FePd3Ni4 [I4/mmm]
functional: PET-OMat-S (machine-learned potential)
average volume per atom: 12.7 Å^3/atom

B4 Ru1 U1 [Cmmm, #65], +2% [001] uniaxial strain
functional: r²SCAN
longest center-to-vertex distance in the U coordination polyhedron: 3.110 Å
mean transverse normal strain: -0.453 %

SrNiGe3 [I4mm]
functional: PBEsol+DMFT
highest long-lived on-site d-electron moment in the paramagnetic (PM) phase: 0.034 μ_B
max. instantaneous d moment: 0.973 μ_B
mass enhancement m*/m: 1.076

scandium oxide (Sc2O3) [Pbca, #61], +3.6% (100) biaxial strain
functional: GW (G0W0@r2SCAN)
calculated minimum vertical band gap: 6.274 eV
experiment: unstrained Sc2O3 (bixbyite, Ia-3): band gap 6.3 eV